First-principles data

Formula	Case	Method	Remark	avg. O-Cu ICOHP (added O bonded to 4 Cu, ≥1 of them over 0.6 Å above it) [eV]	Average O-Cu bond order (ICOBI) for added O bonded to 4 Cu (at least one of them more than 0.6 Å above the O)
O-adsorbed Cu(110) (θ = 22.3 O/nm², initially adsorbate-free surface)	A = 0.72 nm² per surface cell	r²SCAN+rVV10	a rebuilt layer, which a real surface needn't reach; from a provisional projection; r2SCAN+rVV10's magnetism here may be an artefact	-2.15	0.26